DFT results

We ran r2SCAN+rVV10 on the (100) surface of Cu2HgGeTe2Se2 (space group C2, No. 5) and found that its surface energy is 0.44 J/m^2.

We ran derived from the RPA on formation and cohesion (on r2SCAN's orbitals) on Nb7S8 (space group P3m1) and found that its negative of the RPA specific enthalpy of formation is 1.833 kJ/g.